Computed values

Mg$_{14}$ZnSi [No. 187] by r2SCAN meta-GGA → reflectance (450 nm) 87 %, reflectance (550 nm) 87 %, reflectance (633 nm) 86 %, reflectance (650 nm) 86 %